{"formula": "orthorhombic (Pca2_1) HfO2(001) ferroelectric capacitor with Ti-terminated TiN(111) electrodes at zero bias", "case": "8 cation planes thick, rock-salt TiN strained to fit the film, abrupt single-domain model, polarization counted from cubic fluorite, with 1/2 O removed and 1/2 F added for each outermost cation at its top interface, polarized toward the top interface", "xc": "TASK on r2SCAN+rVV10 geometries", "remark": "the same calculation in HSE06 missed its lab check", "electron barrier (interface that the polarization points away from) [eV]": 1.47, "electron barrier (interface that the polarization points toward) [eV]": 1.28, "hole barrier (interface that the polarization points away from) [eV]": 4.36, "hole barrier (interface that the polarization points toward) [eV]": 4.55}
{"formula": "a shorted capacitor of polar (Pca21) Hf0.5Zr0.5O2 (001) between O-ended RuO2(100) electrodes", "case": "8 cation planes thick, ordered alloy, rutile RuO2 strained to fit the film, abrupt single-domain model, polarization counted from cubic fluorite, with 1/2 O removed and 1/2 F added for each outermost cation at its top interface, polarized away from the top interface", "xc": "HSE06 band edges on the r2SCAN+rVV10 line-up", "remark": "this method missed its lab check; sensitive to spin", "electron barrier (interface that the polarization points away from) [eV]": 3.60, "electron barrier (interface that the polarization points toward) [eV]": 2.43, "hole barrier (interface that the polarization points away from) [eV]": 2.15, "hole barrier (interface that the polarization points toward) [eV]": 3.32}